Computed values

DD-RSH-CAM predicts that the Na_Cd defect in cadmium telluride (CdTe) has a r_min(Na–Te), charge state q = +1 of 2.81 Å, a sodium displacement from the lattice site in the +1 charge state of 0.98 Å, a r_min(Na–Te), charge state q = -1 of 2.87 Å and a sodium displacement from the lattice site in the -1 charge state of 0.19 Å.